AlTi (No. 123) (L1₀ structure, shear on the (001) plane in the [100] direction, all other stress components relaxed) was studied in DFT (r2SCAN) (remark: run without spin, though a magnetic state lies lower at the highest stress; past the first instability in r2SCAN), where its bond distance r_Ti–Al (bond with the largest elongation, shear strain 21%) equals 3.288 Å, its bond distance r_Ti–Al (bond with the largest elongation, shear strain 22%) equals 3.319 Å, its bond distance r_Ti–Al (bond with the largest elongation, shear strain 22.8%) equals 3.343 Å and its bond distance r_Ti–Al (bond with the largest elongation, shear strain 23.6%) equals 3.375 Å.